First-principles data

Q: What does HSE06 give for a vacancy of Ge next to interstitial O in zinc-blende SiGe (space group F-43m) (an ordered alloy, net spin 0 μB at charge 0 and 1 μB at charge -1, in a metastable form at charge -1) (remark: such barriers missed their lab check, and real ones can be far lower)?
A: The classical electron capture barrier at charge 0 from the configuration coordinate diagram is 0.13 eV, the electron capture barrier from Marcus theory (initial charge state 0) is 0.12 eV and the Marcus barrier for hole capture in charge state -1 is 0.35 eV.

Task: estimate the HISS result for the vacancy–Hf complex (VGa–HfIn) in indium gallium zinc oxide (InGaZnO4) (space group P2/m, monoclinic) (with its cations ordered, on the In site with 6 O neighbours at a mean 2.19 Å, net spin 1 μB at charge +1 and 2 μB at charge 0, in a metastable form at charge +1) (remark: may be a broken-symmetry spin state; one charge is never the lowest (negative U); the carrier's state changes on the way, so the curve is extrapolated; the carrier changes its orbital on the way; from an extrapolated curve; such barriers missed their lab check, and real ones can be far lower).
Answer: classical electron capture barrier at charge +1 from the configuration coordinate diagram 0.61 eV

Q: What does r2SCAN give for the P–C complex (PSi–CSi) in 4H-carborundum (space group P6_3mc, hexagonal) (on the quasi-cubic site of Si and the quasi-cubic site of Si, net spin 0 μB at charge +1 and 1 μB at charge 0) (remark: one charge is never the lowest (negative U); such barriers missed their lab check, and real ones can be far lower)?
A: The classical hole-capture energy barrier from the crossing of the configuration-coordinate curves, initial charge 0 is 1.58 eV.

Q: What does HISS give for the Li–Al complex (LiGa–AlGa) in gallium(III) nitride (GaN) (net spin 2 μB at charge 0 and 1 μB at charge -1) (remark: from an extrapolated curve; such barriers missed their lab check, and real ones can be far lower)?
A: The classical electron capture barrier at charge 0 from the configuration coordinate diagram is 1.26 eV and the classical hole-capture energy barrier from the crossing of the configuration-coordinate curves, initial charge -1 is 0.03 eV.

Task: estimate the r2SCAN result for Ni on Ti's site in rutile TiO2 (space group P42/mnm) (net spin 0 μB at charge 0 and 1 μB at charge -1) (remark: the same atoms are lower as another defect; the spin is unsure; a lower electronic state was found; depends on the cell's size; from an extrapolated curve; such barriers missed their lab check, and real ones can be far lower).
Answer: classical electron capture barrier at charge 0 from the configuration coordinate diagram 0.39 eV

Task: estimate the r2SCAN result for the H–Mo complex (H(i)–Mo(In)) in bixbyite indium sesquioxide (on the In site with 6 O neighbours at a mean 2.19 Å, net spin 1 μB at charge +3 and 2 μB at charge +2) (remark: the pair isn't bound at some charges; the host also self-traps holes; from an extrapolated curve; such barriers missed their lab check, and real ones can be far lower).
Answer: classical hole-capture energy barrier from the crossing of the configuration-coordinate curves, initial charge +2 0.08 eV and Marcus barrier for hole capture in charge state +2 0.10 eV

Task: estimate the HSE06 result for Mo on Al's site in α-Al2O3 (space group R-3c) (net spin 3 μB at charge 0 and 2 μB at charge -1) (remark: the carrier changes its orbital on the way; from an extrapolated curve; such barriers missed their lab check, and real ones can be far lower).
Answer: classical electron capture barrier at charge 0 from the configuration coordinate diagram 0.02 eV

Task: estimate the DD-r2SCAN result for a S-for-O substitution (SO) in hafnium zirconate (HfZrO4) (space group Pc, monoclinic) (on the O site with 2 Hf + 1 Zr neighbours at a mean 2.11 Å, net spin 1 μB at charge +3 and 0 μB at charge +2, in a metastable form at charge +3) (remark: one charge is never the lowest (negative U); the host also self-traps holes; such barriers missed their lab check, and real ones can be far lower).
Answer: classical hole-capture energy barrier from the crossing of the configuration-coordinate curves, initial charge +2 0.01 eV and Marcus barrier for hole capture in charge state +2 0.03 eV